Simulation summary

Task: estimate the DFT-r2SCAN result for a (001) slab of Magnéli phase V5O9 (P-1) (top layer O, then V2O and, on the other side, top layer O, then O and 2 V).
Answer: mean specific surface energy 1.28 J m⁻² and half the trace of the mean surface stress tensor (tensile positive) -0.1 N/m

Task: estimate the r2SCAN+rVV10 result for the (01-18) surface of Bi2Ge3Te6 (R3m) (ending in Te over Bi, Te, Bi, Te, Ge and Te and, on the other side, ending in Ge over Te).
Answer: mean specific surface energy 0.42 J m⁻² and half the trace of the mean surface stress tensor (tensile positive) 0.5 N/m

Q: What does DFT-r2SCAN give for a (110) slab of barium platinum oxide Ba2PtO3 (Immm) (top layer Ba2PtO2, then O and, on the other side, top layer O, then Ba2PtO2)?
A: The mean specific surface energy is 0.72 J m⁻² and the half the trace of the mean surface stress tensor (tensile positive) is 1.0 N/m.

Task: estimate the DFT-r2SCAN result for a (001) slab of SrCu2GeSi (I4mm) (top layer a half layer of Sr, then Si and, on the other side, top layer a half layer of Sr, then Ge).
Answer: mean specific surface energy 1.29 J m⁻² and half the trace of the mean surface stress tensor (tensile positive) 0.6 N/m

Q: What does DFT-r2SCAN give for a (001) slab of intermetallic Y4MgZn3 (Pmmm) (top layer YZn, then Y and, on the other side, top layer Y, then Zn)?
A: The mean specific surface energy is 1.15 J m⁻² and the half the trace of the mean surface stress tensor (tensile positive) is 1.0 N/m.

Task: estimate the DFT-r2SCAN result for a (10-11) slab of intermetallic BaLaPt2Zn2 (P-3m1) (top layer Ba, then Zn and, on the other side, top layer Zn, then Pt).
Answer: mean specific surface energy 0.94 J m⁻² and half the trace of the mean surface stress tensor (tensile positive) 0.7 N/m

Task: estimate the r2SCAN+rVV10 result for a (101) slab of copper gallium aluminum telluride Cu2GaAlTe4 (I-42m) (top layer Ga, then Te and, on the other side, top layer Te, then Cu, Te and Al).
Answer: mean specific surface energy 0.74 J m⁻² and half the trace of the mean surface stress tensor (tensile positive) 1.1 N/m

Q: What does DFT-r2SCAN give for a (01-12) slab of intermetallic Y2Co3Ni (R-3m) (top layer a half layer of Y, then CoNi and, on the other side, top layer a half layer of Y, then 2 Co)?
A: The mean specific surface energy is 1.73 J m⁻² and the half the trace of the mean surface stress tensor (tensile positive) is 1.5 N/m.

Q: What does DFT-r2SCAN give for a (010) slab of intermetallic WAl4 (Cm) (top layer Al, then 2 Al and, on the other side, top layer W, then Al)?
A: The mean specific surface energy is 1.61 J m⁻² and the half the trace of the mean surface stress tensor (tensile positive) is 1.6 N/m.

Task: estimate the DFT-r2SCAN result for the (110) surface of Bi2Ir2O7 (Fd-3m) (ending in 2 O over BiIr and, on the other side, ending in BiIrO3 over 2 O).
Answer: mean specific surface energy 1.30 J m⁻² and half the trace of the mean surface stress tensor (tensile positive) 1.3 N/m

Task: estimate the DFT-r2SCAN result for a (10-11) slab of intermetallic Y10RhAl3 (P6_3/mmc) (top layer Y, then Y and 2 Al and, on the other side, top layer Y, then 2 Al).
Answer: mean specific surface energy 1.21 J m⁻² and half the trace of the mean surface stress tensor (tensile positive) 1.3 N/m

Q: What does r2SCAN+rVV10 give for a (011) slab of terbium cobalt telluride Tb6CoTe2 (Pmc2_1) (top layer Tb, then Tb and 2 Te and, on the other side, top layer 2 Tb, then Te)?
A: The mean specific surface energy is 0.89 J m⁻² and the half the trace of the mean surface stress tensor (tensile positive) is -0.4 N/m.

Q: What does r2SCAN+U give for a (001) slab of nickel titanium oxide NiTi2O5 (Cmcm) (top layer NiO, then O and, on the other side, top layer O, then TiO)?
A: The mean specific surface energy is 0.98 J m⁻², the lowest empty surface level below the bottom of the conduction band is 0.24 eV and the half the trace of the mean surface stress tensor (tensile positive) is -0.1 N/m.

Q: What does DFT-r2SCAN give for a (110) slab of sodium silver oxide NaAg3O2 (Ibam) (top layer O, then Na2Ag2 and, on the other side, top layer O, then 4 Ag)?
A: The mean specific surface energy is 0.61 J m⁻² and the half the trace of the mean surface stress tensor (tensile positive) is 0.2 N/m.

Task: estimate the DFT-r2SCAN result for a (010) slab of intermetallic EuCuIn4 (Cmcm) (top layer In, then Eu and, on the other side, top layer 2 In, then In).
Answer: mean specific surface energy 0.74 J m⁻² and half the trace of the mean surface stress tensor (tensile positive) 0.9 N/m

Q: What does DFT-r2SCAN give for the (0001) surface of Y3Mg3Ir2Ag (P-62m) (ending in Mg3Ir2 over Y3Ag and, on the other side, ending in Y3Ag over Mg3Ir2)?
A: The mean specific surface energy is 1.16 J m⁻² and the half the trace of the mean surface stress tensor (tensile positive) is 0.7 N/m.

Q: What does DFT-r2SCAN give for a (021) slab of nickel gold fluoride NiAuF (Cmc2_1) (top layer F, then Ni and, on the other side, top layer Au, then Au and Ni)?
A: The mean specific surface energy is 0.69 J m⁻² and the half the trace of the mean surface stress tensor (tensile positive) is 0.7 N/m.

Q: What does DFT-r2SCAN give for a (100) slab of L12 NbZn3 (Pm-3m) (top layer 2 Zn, then NbZn and, on the other side, top layer NbZn, then 2 Zn)?
A: The mean specific surface energy is 2.01 J m⁻² and the half the trace of the mean surface stress tensor (tensile positive) is 0.2 N/m.

Task: estimate the DFT-r2SCAN result for a (100) slab of intermetallic LaTi2Al20 (Fd-3m) (top layer 4 Al, then Al and, on the other side, top layer 2 Al, then LaAl4).
Answer: mean specific surface energy 1.29 J m⁻² and half the trace of the mean surface stress tensor (tensile positive) 2.1 N/m

Q: What does DFT-r2SCAN give for a (100) slab of intermetallic ZrRuIrGa (F-43m) (top layer RuIr, then ZrGa and, on the other side, top layer ZrGa, then RuIr)?
A: The mean specific surface energy is 2.70 J m⁻² and the half the trace of the mean surface stress tensor (tensile positive) is 3.7 N/m.

Q: What does DFT-r2SCAN give for a (111) slab of η-carbide W6Fe6C (top layer 3 W, then Fe and, on the other side, top layer C, then 3 Fe)?
A: The mean specific surface energy is 3.36 J m⁻² and the half the trace of the mean surface stress tensor (tensile positive) is 2.6 N/m.

Task: estimate the DFT-r2SCAN result for a (103) slab of lanthanum manganese copper germanide LaMnCuGe2 (I-4m2) (top layer Mn, then Ge and, on the other side, top layer Cu, then Ge).
Answer: mean specific surface energy 0.96 J m⁻² and half the trace of the mean surface stress tensor (tensile positive) 0.8 N/m

Q: What does r2SCAN+rVV10 give for a (100) slab of SnGe3Te4 (Pmn2_1) (top layer Ge2Te2, then SnGeTe2 and, on the other side, top layer SnGeTe2, then Ge2Te2)?
A: The mean specific surface energy is 0.31 J m⁻² and the half the trace of the mean surface stress tensor (tensile positive) is -0.1 N/m.

Task: estimate the DFT-r2SCAN result for a (001) slab of silver scandium tin sulfide AgScSnS4 (Imma) (top layer Ag, then 2 S and, on the other side, top layer Sn2S4, then Ag).
Answer: mean specific surface energy 0.49 J m⁻², occupied surface-state energy relative to the VBM 0.14 eV and half the trace of the mean surface stress tensor (tensile positive) 0.6 N/m